First-principles data

Crystal; System; Functional; Remark; Result
gas-phase reaction InH2(OEt) → InH + EtOH; -; transition-state theory on CCSD(T)//PBE0-D3(BJ); not checked against measurements; "log10 of the high-pressure rate constant in s⁻¹ (200 °C) -6.6; log10 of the high-pressure rate constant in s⁻¹ (300 °C) -3.1; log10 of the high-pressure rate constant in s⁻¹ (400 °C) -0.7"
CHF3/a-SiO2 (dried surface, strained exposed Si, 1.4 free OH nm⁻²); coverage 0.69 × 10¹⁴ cm⁻², molecular state; r²SCAN+rVV10; "one small patch, and a learned potential made the glass; the surface is metastable, as it has a lower form"; "deformation energy of the surface 0.02 eV; deformation energy of the adsorbate 0.01 eV; interaction energy of the deformed adsorbate and surface -0.48 eV; nonlocal dispersion term of the adsorption energy -0.22 eV; zero-point energy change on adsorption 0.02 eV; highest harmonic wavenumber of the adsorbate 3135 cm-1"